Calculated properties

Formula	Symmetry	System	Functional	Lowest optical phonon at the zone centre (negative if imaginary) [cm⁻¹]
trigonal Ag2FrRbTe2	P-3m1	+2.25% shear, axes [11-20] and [1-100]	HISS	33.42